At the DFT-LDA level, Mg4Ge2SnSiN8 in C2 shows a CBM effective mass of 0.25 m0.

According to mTASK, hafnium zirconium tin nitride (Hf4ZrSnN8) in No. 38 has a CBM effective mass of 0.49 m0.